First-principles data

## Ba2Au4Zn3Sn in P-4m2
r2SCAN results
NN Au–Zn separation: 2.61 Å
NN Au–Sn separation: 2.76 Å
NN Ba–Au separation: 3.46 Å